Calculated properties

Crystal  Space group  Case  Theory  Remark  Result
Cu₈Ir  I4/mmm  (100) facet, 7.6 Å thin film  DFT (r2SCAN)  -  density of states within about 0.2 eV of the Fermi level 0.433 states/eV per atom
AgIn₂Ni₂  P3̄m1  (112̄0) facet, 8.6 Å thin film  HISS  doubtful  density of states within about 0.2 eV of the Fermi level 0.415 states/eV per atom
CoSiZr  P2₁/m  (010) facet, 3.8 Å thin film  DFT (r2SCAN)  -  density of states within about 0.2 eV of the Fermi level 0.561 states/eV per atom
KP₂Rh₂  I4/mmm  (100) facet, 7.8 Å thin film  r²SCAN+D3(BJ)-ATM  -  density of states within about 0.2 eV of the Fermi level 0.647 states/eV per atom
Ir₄Mn  I4/m  -  DFT-PBEsol  not the ground state  density of states within about 0.2 eV of the Fermi level 1.017 states/eV per atom; spin polarisation near the Fermi level 10.85 %; shear modulus (Hill average) 208.8 GPa; Young's modulus (Hill average) 510.6 GPa; elastic constant C11 553.6 GPa; elastic constant C12 162.1 GPa
Ba₄CuZn  P4/mmm  (101) facet, 11.5 Å thin film  mBEEF  -  density of states within about 0.2 eV of the Fermi level 0.997 states/eV per atom
Ga₂Mn₃Zn₂  C2/m  (100) facet, 13.4 Å thin film  hybrid DFT (HSE06)  -  density of states within about 0.2 eV of the Fermi level 0.344 states/eV per atom; spin polarisation near the Fermi level -25.04 %; largest spin moment on one atom 3.965 μB
CGa₂Ta₄  Pbam  (100) facet, 3.6 Å thin film  DFT-PBEsol  -  density of states within about 0.2 eV of the Fermi level 1.255 states/eV per atom